First-principles data

At the r2SCAN meta-GGA level, an extra He atom in amorphous WSi2 (in one cell, at the most stable site, with nearby atoms Si 2.50, Si 2.50, Si 2.58, Si 2.59, Si 2.61, Si 2.62, Si 2.62, W 2.94, W 2.95, W 3.32, W 3.32, W 3.52 Å away) (remark: a learned potential made the glass) shows a lowest of the three normal-mode frequencies of helium in a rigid host of 360 cm⁻¹, a He vibrational frequency (host atoms fixed, middle of three modes) of 419 cm⁻¹ and a He vibrational frequency (frozen host, highest of three modes) of 607 cm⁻¹.